Computed values

A free-standing 1.29 nm thick (100) film of NiAl in Pm-3m (9 atomic layers, both faces Al-terminated, with 6.1 O atoms/nm² adsorbed in an ordered layer on the top face) was studied in RPBE on rescaled r²SCAN geometries (remark: not checked against measurements), where its adsorption energy per O atom (against ½ O2, negative if bound, without zero-point energy) equals -3.53 eV. A free-standing 0.7 nm thick (10-10) film of Ru in P63/mmc (6 atomic layers, both faces Ru-terminated and cut 0.78 Å above the next layer, with 8.7 O atoms/nm² adsorbed in an ordered layer on the top face) was studied in PBEsol on rescaled r²SCAN geometries (remark: not checked against measurements), where its adsorption energy per O atom (against ½ O2, negative if bound, without zero-point energy) equals -2.66 eV. Within RPBE on rescaled r²SCAN geometries, a freestanding 1.84 nm (010) film of NiSi in Pnma (11 atomic planes, ordered array of 3.5 O adatoms per nm² on the upper surface) (remark: not checked against measurements) is found to have an adsorption energy per O atom (against ½ O2, negative if bound, without zero-point energy) of -3.26 eV.